{"compound": "Ag2MnSiS4", "space_group": "I-42m", "system": "spins 120° spiral", "method": "r²SCAN", "maximum site-projected spin moment [μ_B]": 4.232, "E − E(FM start) [meV per Mn atom]": -4.502}
{"compound": "SnRh2Cr", "space_group": "I4/mmm, No. 139", "method": "HSE06", "maximum site-projected spin moment [μ_B]": 3.376}
{"compound": "La2HoO4Cl", "space_group": "P4/mmm, No. 123", "method": "SCAN+rVV10", "maximum site-projected spin moment [μ_B]": 3.950}
{"compound": "NbCr3Ag2S8", "space_group": "R-3m, No. 166", "system": "parallel spins", "method": "PBEsol+SOC", "maximum site-projected spin moment [μ_B]": 2.810, "maximum absolute site-resolved orbital moment m_orb [μ_B]": 0.028}
{"compound": "C14H10Br4FeS9", "space_group": "P-1, No. 2", "system": "under an applied pressure of 4 GPa", "method": "HSE06+D3(BJ)", "maximum site-projected spin moment [μ_B]": 3.934}
{"compound": "MoVF6", "space_group": "R-3, No. 148", "method": "PBEsol", "maximum site-projected spin moment [μ_B]": 2.252}
{"compound": "Ni2Ag3F7", "space_group": "I4/mmm, No. 139", "system": "under an applied pressure of 16 GPa", "method": "HSE06", "maximum site-projected spin moment [μ_B]": 1.790}
{"compound": "C8H20AsLiO4", "space_group": "C2/c, No. 15", "method": "HSE06+D3(BJ)", "maximum site-projected spin moment [μ_B]": 0.759}
{"compound": "Bi5V2O12", "space_group": "C2/m, No. 12", "system": "ferromagnetic", "method": "HSE06", "maximum site-projected spin moment [μ_B]": 0.567}
{"compound": "C16H28CuN2O2", "space_group": "C2/c, No. 15", "system": "-2.25% equibiaxial strain in (100)", "method": "vdW-DF-cx", "maximum site-projected spin moment [μ_B]": 0.497}
{"compound": "MoCs3O8", "space_group": "I-42m, No. 121", "method": "HSE06", "maximum site-projected spin moment [μ_B]": 0.928, "median optical excitation energy [eV]": 11.74}
{"compound": "Ce2CN2O2", "space_group": "P-3m1, No. 164", "method": "r²SCAN", "maximum site-projected spin moment [μ_B]": 0.921}
{"compound": "Gd6CoPt7", "space_group": "R-3", "method": "PBE+U", "maximum site-projected spin moment [μ_B]": 6.920}
{"compound": "TiCo", "space_group": "Pm-3m", "system": "-3.6% uniaxial strain along [111], other dimensions held", "method": "vdW-DF", "remark": "doubtful", "maximum site-projected spin moment [μ_B]": 0.733, "strain energy [meV per atom]": 14.93}
{"compound": "RuCa2SbO6", "space_group": "C2/m, No. 12", "method": "MS-PBEl", "maximum site-projected spin moment [μ_B]": 0.806}
{"compound": "Cr5NiTe8", "space_group": "P2/m", "system": "-1.5% biaxial strain in the (001) plane", "method": "HSE06", "remark": "doubtful", "maximum site-projected spin moment [μ_B]": 3.481}
{"compound": "Ni7Mo", "space_group": "Fm-3m, No. 225", "method": "PBEsol", "remark": "doubtful", "maximum site-projected spin moment [μ_B]": 0.560}
{"compound": "CaV3O8", "space_group": "C2/m", "method": "HSE06", "maximum site-projected spin moment [μ_B]": 0.939}
{"compound": "Sn2Co3Sb", "space_group": "P4/mmm, No. 123", "method": "PBEsol+SOC", "maximum site-projected spin moment [μ_B]": 0.701, "maximum absolute site-resolved orbital moment m_orb [μ_B]": 0.051}
{"compound": "Fe2Al2BaO7", "space_group": "P63/m, No. 176", "system": "under an applied pressure of 4.5 GPa", "method": "r2SCAN+SOC", "maximum site-projected spin moment [μ_B]": 4.147, "maximum absolute site-resolved orbital moment m_orb [μ_B]": 0.012}
{"compound": "Cu4NiRu5", "space_group": "P3m1, No. 156", "method": "r²SCAN", "remark": "doubtful", "maximum site-projected spin moment [μ_B]": 1.003}
{"compound": "AlGdH6", "space_group": "R-3m, No. 166", "method": "LDA", "maximum site-projected spin moment [μ_B]": 6.898}
{"compound": "Ta2FeInO8", "space_group": "Cm, No. 8", "method": "r²SCAN", "maximum site-projected spin moment [μ_B]": 4.141}
{"compound": "VMn2GaO6", "space_group": "R3", "method": "HSE06", "maximum site-projected spin moment [μ_B]": 4.264}